| crystal | space group | system | theory | computed bandgap [eV] | experiment |
|---|---|---|---|---|---|
| Mg4Pd5Au | P4/mmm, #123 | (101)-oriented surface, d_slab = 12.6 Å | HSE06 | 0.00 | - |
| Cs2HfCl4Br2 | C2/m, #12 | - | PBEsol | 3.67 | - |
| CsZnAs | P-6m2, #187 | - | HISS+SOC | 1.20 | - |
| In4GaPAs4 | Cm, #8 | (010)-oriented surface, d_slab = 8.4 Å | HISS | 1.89 | - |
| Pd4Au4Ag | - | (100) surface slab, around 8 Å in thickness, indices relative to the ordered structure's axes, outermost Au exchanged for Li | r2SCAN | 0.00 | - |
| Zn2SeTe | Cm | (010) surface, 4.1 Å film | r²SCAN+D4 | 2.88 | bulk ZnSe0.5Te0.5 (alloy, F-43m): band gap 2.12 eV |
| PbAl2TiO6 | C2/c, #15 | (001)-oriented surface, d_slab = 8.3 Å | vdW-DF-C09 | 2.23 | - |
| In2Al3P3As2 | Imm2, #44 | (100)-oriented surface, d_slab = 8.1 Å | r²SCAN+D3(BJ)-ATM | 1.51 | - |
| Ag2ZnCoTeO6 | C2, #5 | - | HSE06 | 2.12 | - |
| La2SnO | P4/nmm, #129 | - | r2SCAN | 0.00 | - |
| HfPdSb | Pnma | (010) surface, 8.7 Å film | r2SCAN | 0.00 | - |
| Cs2CdTe2 | Ibam, #72 | - | GW (G0W0 from r²SCAN) | 3.32 | - |
| Ta3VW4 | P4/mmm | - | HSEsol | 0.00 | - |
| AgCd2AlS4 | I-42m, #121 | - | CAM-B3LYP | 5.21 | - |
| Y2PbTe4 | C2/m, #12 | (001)-oriented surface, d_slab = 6.8 Å | BEEF-vdW | 0.41 | - |
| Ag2CuAl2 | R3m, #160 | - | HSE06 | 0.00 | - |
| Hf4NbS10 | C2/m, #12 | - | HSE12s | 0.00 | - |
| MgZnGa | P-6m2, #187 | - | HSEsol | 0.00 | - |
| CaMgAu2 | R-3m, #166 | (11-20)-oriented surface, d_slab = 9.3 Å | HSE06 | 0.00 | - |
| Sr2ScAgTe4 | P2/m, #10 | - | PBE0 | 1.64 | - |
| Mg4In3Ga | P4/mmm | (110) surface, 9.1 Å film | LDA | 0.00 | - |
| Cu3O2F2 | P21/c, #14 | (010)-oriented surface, d_slab = 6.0 Å | PBEsol+DMFT | 3.25 | - |
| CrSi | P4/nmm | - | r2SCAN | 0.00 | CrSi (P213): band gap 0 eV (metallic, no gap) |
| BaZnInGa2 | Imm2, #44 | - | HSE06 | 0.00 | - |
| YScFe2CGe2 | Cm, #8 | - | HSE03 | 0.00 | - |
| NbCuSn | Pnma, #62 | - | PBEsol | 0.00 | - |
| scheelite LuPO4 | - | (001)-oriented surface, d_slab = 11.0 Å | WC | 5.10 | bulk LuPO4 (I41/amd): band gap 8.3 eV |
| Cs2MnSnTe4 | Fddd | (001) surface, 6.3 Å film | HISS | 2.20 | - |
| MgPd2Ga | Fm-3m | (110) surface, 8.7 Å film | r2SCAN | 0.00 | - |
| Cu2CrS4 | P-42m, #111 | - | mTASK | 0.47 | - |
| Rh3Pt7 | C2/m, #12 | (100)-oriented surface, d_slab = 13.7 Å | r²SCAN+SOC | 0.00 | - |
| Ba2Sc2Au2TeSe5 | Pm, #6 | - | HSE06 | 1.17 | - |